Computed values

Compound	Symmetry	Case	Theory	Remark	Result
B-substituted wurtzite Al₀.₆₇Sc₀.₃₃N (16.7% cation-site substitution)	-	(0001) film at +3% biaxial strain, one quasi-random Al24Sc16B8N48 cell, single domain	LDA	not checked against measurements	elastic constant C11 241 GPa; elastic constant C12 126 GPa; elastic constant C13 123 GPa; elastic constant C33 158 GPa; elastic constant C44 111 GPa
bixbyite indium(III) oxide	-	V_In, C2-symmetric In site, charge -3, no free-carrier scattering, 1e20 defects/cm³, 300 K, relaxation-time approximation	r2SCAN + T-matrix and Boltzmann transport	this method missed its lab check on dopants that give free carriers; the defect's scattering is probably a little low; the change in the bonds probably reaches beyond the atoms calculated; a lower structure may have been missed; this charge state may not be the stable one	phonon frequency (below which 50% of the heat is carried) 1.2 THz; phonon mean free path (below which 50% of the heat is carried) 150 nm
layer of C adatoms on the (111) surface of NiSi with mixed Ni-Si termination	-	1.16 nm² cell	RPBE//rev-vdW-DF2	not checked against measurements; the surface itself rearranges	mean formation energy per adsorbate (6.9 per nm², against CH4(g) and H2(g)) 2.37 eV; mean formation energy per adsorbate (8.6 per nm², against CH4(g) and H2(g)) 2.43 eV; mean formation energy per adsorbate (9.5 per nm², against CH4(g) and H2(g)) 2.52 eV; mean formation energy per adsorbate (10.4 per nm², against CH4(g) and H2(g)) 2.58 eV
gaseous Sr(OH)	-	name: hydroxostrontium	PBE0-D3(BJ)//ωB97X-D3(BJ)	not checked against measurements	vertical ionization energy 5.20 eV; adiabatic ionization energy 5.10 eV; vertical electron affinity 0.72 eV; adiabatic electron affinity 0.74 eV; anion vertical detachment energy 0.77 eV
the gas-phase dissociative electron attachment e⁻ + V(NEtMe)2 → V(NEtMe) + NEtMe⁻	-	-	ωB97M-V//ωB97X-D3(BJ)	not checked against measurements	thermochemical threshold energy at 0 K 2.72 eV
gas-phase ion-pair formation e⁻ + ScH(OMe)2 → Sc(OMe)2⁺ + H⁻ + e⁻	-	-	r2SCAN-D4//ωB97X-D3(BJ)	not checked against measurements	thermochemical threshold energy at 0 K 7.87 eV
aluminum nitride	-	As substitutional on Al (As_Al), charge -3, spin 1/2, about C1 symmetry, nucleus: N with 3 Al at 1.79 to 1.81 Å, 2.57 Å from the atom with the most spin	r2SCAN on HSE06 geometries	this charge is never the stable one; in a test radical the isotropic part was over 25% off the all-electron value	isotropic ¹⁴N hyperfine coupling a 45.9 MHz; axial ¹⁴N hyperfine coupling b (A∥ = a + 2b) 8.80 MHz
Si-terminated fluorite NiSi2(111) / 7 atomic planes of Ti-terminated rock-salt TiN(111) / Si-terminated fluorite NiSi2(111) junction	-	listed from the bottom up, matched at 7:12:7 surface cells, strained by up to 1.9%, each crystal's close-packed rows turned from the last one's by 11° then 11°, the two leads twinned	r²SCAN	this method missed its lab check; an idealized interface	work of adhesion (between the TiN and the upper NiSi2) 3.31 J/m²
3C-SiC (space group F-43m) doped with 1.8×10²¹ cm⁻³ B occupying 3.7% of the Si sites	-	periodic array of neutral dopants, at the undoped r2SCAN lattice, no spin-orbit coupling	HSE06 on r2SCAN geometries	not checked against measurements	band velocity relative to the undoped band's (corrected for the array's band folding, at the Fermi surface) 1.02; spectral weight kept by the unfolded band (at the Fermi surface) 95 %; share of the band on B (at the Fermi surface) 2.0 %; share of the band on the replaced atom before doping (at the Fermi surface) 1.0 %
alpha-Ti	P63/mmc	Mg on Ti's site next to a vacancy of Ti, in the lowest form on its migration path	RPBE	-	local moment on the solute 0.0 μB; change in the total moment from the defect 0.0 μB
dissociation of gaseous Co(SiCl₃)(CO)₂⁻ into Co(CO)₂⁻ and SiCl₃	-	-	ωB97M-V//ωB97X-D3(BJ)	not checked against measurements; a ground state's spin is unsure; spin-contaminated	dissociation energy at 0 K 4.13 eV
the reaction cyclo[CCHCHCHCH]* → cyclo[CCCHCHCH]* + H* on Si-terminated PtSi(011) (axes b < a < c)	-	-	rev-vdW-DF2	-	C-H distance in the transition state (breaking bond) 1.62 Å; magnitude of the transition state's imaginary frequency (rigid slab) 785 cm-1; net Bader charge on the adsorbate in the transition state -1.39 e; zero-point correction to the forward barrier -0.17 eV